crystal, symmetry, functional, result
1T-TiBr₂, -, rev-vdW-DF2, highest magnetic moment on any atom 1.27 μ_B; net magnetization 0.00 T; unsigned degree of spin polarisation at EF 0.0 %; energy of the lowest non-ferromagnetic order relative to the ferromagnetic state -73 meV per magnetic atom
NaCl-type LuS, -, DFT-r2SCAN, phonon-limited resistivity at 300 K along the most conductive direction (r2SCAN) 26.72 μΩ·cm
BiRbF₆, "P4₂/m, no. 84", "r2SCAN, of the electrons alone, at long wavelengths", n 1.435; optical anisotropy Δn 0.000
Hf5H3, R-3m, "r2SCAN, from the Fermi surface", mean intraband plasma frequency 3.35 eV
PtTcB, "R3̄m, no. 166", DFT-PBEsol, mass density 14.26 g cm⁻³; density of states at the Fermi level 0.82 per eV per atom
RbNaAu, Pnma, DFT-r2SCAN, average volume per atom 33 Å³/atom
BiTlTe₂, "R3̄m, no. 166", DFT-HSE06, computed Eg 0.7 eV
WZn₃N₄, "I4̄2m, no. 121", DFT (LDA), average volume per atom 12 Å³/atom
CrBaTe₂, "Pmmn, no. 59", r2SCAN+rVV10, E_form -1.2 eV atom⁻¹
TlCa₂N, "Cmcm, no. 63", DFT-r2SCAN, r2SCAN resistivity of a square wire of width 8 nm at 300 K 69.6 μΩ·cm
La₂C₂Cl, "C2/c, no. 15", DFT-r2SCAN, "RMS Fermi velocity vF,rms 5.14 10⁵ m/s; ratio of the second-smallest to the smallest plasma frequency 4.6"
BeLiSb, "P6₃mc, no. 186", DFT-r2SCAN, mh* along the heaviest direction 0.58 mₑ; separation ΔE between the top valence band and the next lower band at the hole band edge 0.12 eV; minimum energy separation to the next conduction band for states near the CBM 0.62 eV; smallest energy separation to the next band among states near the valence band maximum 0.05 eV